First-principles data

| compound | space group | system | functional | result |
|---|---|---|---|---|
| ZnCa2NSb | P2_1/m | - | SCAN0 | computed smallest direct gap 2.236 eV |
| SrAg2GeS4 | Pmn21 | +3% biaxial strain in the (100) plane, other dimensions held | HSE | computed smallest direct gap 2.582 eV; energy relative to the unstrained cell 9.207 meV/atom; mean in-plane stress, positive in tension 1.993 GPa |
| Ba3SrZn3Cl14 | P31m | - | GGA-PBEsol | computed smallest direct gap 3.886 eV |
| ScNaCs2Cl6 double perovskite | - | (001) plane strained biaxially by -1% | r²SCAN | computed smallest direct gap 4.384 eV |
| InGa5P6 | Pmm2 | +1.5% shear strain between [100] and [010] | r²SCAN | computed smallest direct gap 1.765 eV |
| SnK2SeTe | P2_1/m | +2.25% [010] uniaxial strain | HSE | computed smallest direct gap 1.533 eV; energy relative to the unstrained cell 1.823 meV/atom; uniaxial stress, positive in tension 0.687 GPa |
| PdSnSe4 | C2/m | started as C2/m | PBE0 | computed smallest direct gap 1.426 eV |
| ordered Hg0.25Zn0.75S0.25Se0.75 | Cm | (001) plane strained biaxially by -1.2% | GGA-PBEsol | computed smallest direct gap 0.519 eV |